First-principles data

TaMnIr2 (space group Pmmm, No. 47), under 8 GPa / PBEsol (remark: not the ground state) / first-shell Mn bond distance (max.) 2.716 Å / relative change in volume ΔV/V0 -2.631 %
Fe2PdMn6 (space group C2/m, No. 12), biaxial ε∥ = +0.8%, (001) plane / PBEsol (remark: not the ground state; doubtful) / first-shell Mn bond distance (max.) 2.753 Å / ε⊥ (normal to the (001) plane) -0.679 %